DFT results

| crystal | space group | theory | remark | electron effective mass m* [m0] |
|---|---|---|---|---|
| AuAlS2 | I-42d | mBJ | - | 0.25 |
| LaAuS2 | Pnnm, #58 | DFT (PBEsol) | - | 0.33 |
| CsNa2H3 | Immm, #71 | DFT (LDA) | - | 0.47 |
| PoCl | C2/m, #12 | HSE06+D3(BJ) | - | 0.23 |
| TaRuAs | F-43m, #216 | MS2 | doubtful | 0.30 |
| Sr2MgTe3 | P-3m1, #164 | DFT (PBEsol) | - | 0.35 |
| BaHN | I4mm, #107 | r2SCAN+D3(BJ) | - | 0.46 |
| MgHgZnS3 | Pmm2, #25 | DFT (LDA) | - | 0.13 |
| SbAs3O2S4 | Cm, #8 | rVV10 | - | 0.49 |
| NaCd2GaO4 | I-42m | DFT (PBEsol) | - | 0.19 |
| YCuOSe | P4/nmm, #129 | DFT (LDA) | - | 0.21 |
| Ba3ZrSn2O9 | P-3m1 | vdW-DF3-opt1 | - | 0.32 |
| Ga4PAsSb2 | Amm2 | mBJ | - | 0.11 |
| Ca2CrSbO6 | C2/m, #12 | DFT (PBEsol) | - | 0.60 |
| Pb2CrSbO6 | C2/m, #12 | optPBE-vdW | - | 1.34 |
| LuIrF6 | R-3, #148 | DFT (r2SCAN) | doubtful | 1.70 |